First-principles data

formula; symmetry; case; functional; remark; result
ZnCd4Se5; I-4; -; DFT (PBEsol); -; "C13 47.93 GPa; C33 68.51 GPa; C44 25.09 GPa; Poisson's ratio from the Hill-averaged bulk and shear moduli 0.355; longitudinal sound velocity vl (polycrystalline) 3.731 km s⁻¹; polycrystalline shear wave velocity 1.767 km s⁻¹"
Ca2Cd3Cu2; #12; -0.8% isotropic strain within the (001) plane; DFT (r2SCAN); -; "electronic density of states near the Fermi level (within about 0.2 eV) 0.422 states/eV per atom; strain energy Es 0.713 meV per atom; average in-plane stress (tensile positive) -0.618 GPa"
Fe7Pd2; P-3m1; on the lattice of Fe7Co2; DFT (r2SCAN); -; total magnetic moment per atom 2.30 μ_B/atom
Hf5Se9Te; #156; -2% isotropic strain within the (0001) plane; HSE06+D3(BJ); -; theoretical band gap 0.00 eV
Ti2Fe2RhCuAl2; P-4m2; -; DFT (r2SCAN); doubtful: it includes the strain energy of another functional's geometry; heat of formation -0.46 eV per atom
F7PSn; #2; -; r²SCAN+rVV10; -; "shear modulus (VRH average) 16.41 GPa; VRH Young's modulus 41.02 GPa; Poisson's ratio from the Hill-averaged bulk and shear moduli 0.250"
RbAg3S2; C2/m; -; SCAN; -; electron effective mass m* 0.23 m_0
Ga5IrNb; #123; -; DFT (PBEsol); -; heat of formation -0.29 eV per atom
Li2MgS4Si; #121; -; DFT (PBEsol); -; heat of formation -1.17 eV per atom
KPN2; Fd-3m; -; DFT (r2SCAN); doubtful: two programs disagree under PBEsol; heat of formation -0.73 eV per atom
Ag2CuSiS2Se2; C2; -; PBEsol+D3(BJ); -; electronic density of states near the Fermi level (within about 0.2 eV) 0.658 states/eV per atom
Na2SSe; #186; -0.8% isotropic strain within the (10-10) plane; DFT (PBEsol); -; cell volume per atom 22.9 Å³/atom
Sc2SeTe; #160; R3m atomic arrangement with 55% mixed pairs; DFT (PBEsol); -; "electronic density of states near the Fermi level (within about 0.4 eV) 0.535 states/eV per atom; energy difference ΔE with respect to the R3m arrangement having 40% dissimilar-atom pairs 31.95 meV per atom"
Al2IrMg4Pt; #187; +1% isotropic strain within the (0001) plane; HSEsol; -; electronic density of states near the Fermi level (within about 0.2 eV) 0.352 states/eV per atom
Au2O4Sc; #88; -; MACE-MPA-0 (machine-learned potential); -; lowest zone-centre optic mode frequency (negative when imaginary) 93.19 cm⁻¹
LiMgFeO3; Imm2; -; DFT (r2SCAN); doubtful; hole conductivity effective mass (directional harmonic mean) 1.485 m_0
Cr2InTaO6; R3; -; hybrid DFT (HSE06); -; heat of formation -2.07 eV per atom
FePd12Pt3; #123; external pressure of 10 GPa; PBEsol+DMFT; -; "maximum long-time d-shell magnetic moment in the paramagnetic phase 3.054 μ_B; maximum equal-time d-shell moment 3.169 μ_B"
Co3In3Pd2; #189; -; vdW-DF-C09; -; total magnetic moment per atom 0.51 μ_B/atom
Zr2Cu3AgSi4; C222; -; HLE17; -; theoretical band gap 0.00 eV
In2Pd3Sn3; #166; external pressure of 5 GPa; DFT (PBEsol); -; electronic density of states near the Fermi level (within about 0.2 eV) 0.362 states/eV per atom
Br6CaSr2; #12; -; PET-OMat-S+D3(BJ) (machine-learned potential); -; bulk modulus B 20 GPa
Au4GaMg3; #123; -; DFT (r2SCAN); without LO-TO splitting; highest-frequency Γ mode without LO–TO splitting 274 cm⁻¹
Ni3PSr4; #25; with the lattice vectors of Sr4Pt3P; PET-OMat-S (machine-learned potential); -; bulk modulus B 24 GPa